Computed values

## α-cristobalite SiO₂(101) with a single-silanol density of 4.9 nm⁻², band of the O-H stretch of weakly hydrogen-bonded OH bonded to Si (the 3rd highest in wavenumber of 3 such; one mode per cell) at the reacting site after the step Hf-O-H* + HfCl4 → Hf-O-HfCl3* + HCl (earlier: HfCl4 binds at O-H and loses Cl as HCl, then H2O replaces the grafted group's Cl with OH, releasing HCl (three times)), 1.6 nm² cell
r²SCAN+rVV10 results
remark: such values missed their lab check in r2SCAN+rVV10; the product may have lower forms
harm. freq.: 3641 1/cm
harmonic wavenumber ν̃ of the deuterated analogue (D instead of H): 2652 1/cm

## otherwise hydrogen-terminated Si(110) surface, gain peak (mostly the antisymmetric stretch of H bonded to B and Ge) in the infrared difference spectrum (after less before, reacting groups only, field normal to the surface, 20 cm-1 line width) of the step B2H6(g) → BH3* + BH3(g) (at two bonded surface atoms (bare Ge and bare Ge)), 1.3 nm² cell
r²SCAN+rVV10 results
remark: the product may have lower forms
harm. freq.: 1389 1/cm

## hydroxylated monoclinic HfO2(-111), with 2.3 terminal OH and 2.3 bridging OH per nm², band of the Hf-F stretch of F bonded to Hf and Mo (3 modes per cell) at the reacting site after the step O-H* + MoF6 → O-MoF5* + HF, 1.3 nm² cell
r²SCAN+rVV10 results
remark: such values missed their lab check in r2SCAN+rVV10; other bonds also changed, which the equation doesn't show; the product may have lower forms; less sure, as it couples to atoms that were held
intensity-weighted mean harmonic frequency: 476 1/cm
harmonic wavenumber ν̃ of the deuterated analogue (D instead of H): 476 1/cm